First-principles data

Gd3MoO6 (R-3) was studied in DFT-HSE06 (remark: doubtful: the run may have ended in a false, metastable or unconverged electronic or spin state), where its magnetic moment equals 2.20 μB per atom.
TiTaZn2 (P4/mmm) was studied in r²SCAN+rVV10, where its magnetic moment equals 0.22 μB per atom.